Compound  Space group  System  Method  Remark  Quadrupole coupling eQVzz/h of ¹¹⁵In [MHz]  Net spin on the atom (in its Voronoi cell) [electrons]
InGaZnO4  P2/m  V_{In}, Ga and Zn ordered in rows, charge -1, spin 1, on the In site with 6 O at a mean 2.19 Å, about C2h symmetry, nucleus: In with 6 O at 2.09 to 2.26 Å, 2.23 Å from the atom with the most spin, mean of 4 alike  DD-PBE0 on HSE06 geometries  this charge is never the stable one  158  -0.005